First-principles data

1. silicon, Ge–vacancy pair (Ge_Si–V_Si), charge -1, spin 3/2, about C3v symmetry, nucleus: Si with 4 Si at 2.36 to 2.37 Å, 3.94 Å from the atom with the most spin, mean of 6 alike: hybrid DFT (HSE06) (remark: the ground state is unsure) spin-up minus spin-down electron count in the atom's Voronoi cell 0.033 electrons, N_s↑ − N_s↓ in the atom's PAW sphere 0.003 electrons, l = 1 component of the spin population in the atom's PAW sphere 0.012 electrons, atomic d spin population ρ_d (PAW sphere) 0.001 electrons
2. 4H-silicon carbide, C self-interstitial neighboring a F interstitial (C_i–F_i), 4H polytype, charge -2, spin 1/2, about Cs symmetry, nucleus: Si with 5 C at 1.86 to 1.95 Å, 1.87 Å from the atom with the most spin: r²SCAN on HSE06 geometries spin-up minus spin-down electron count in the atom's Voronoi cell -0.001 electrons
3. m-hafnia, substitutional S impurity at the O site (S_O), charge -1, spin 1/2, on the O site with 3 Hf at a mean 2.08 Å, about C1 symmetry, nucleus: Hf with 7 O at 2.05 to 2.26 Å, 5.58 Å from the atom with the most spin: r²SCAN on HSE06 geometries spin-up minus spin-down electron count in the atom's Voronoi cell 0.007 electrons